Task: estimate the r²SCAN result for Cu2PtPd3 [Cmmm].
Answer: ⟨V_Bader⟩(Pd) 14.9 Å3, ⟨V_Bader⟩(Pt) 17.0 Å3 and ⟨V_Bader⟩(Cu) 11.0 Å3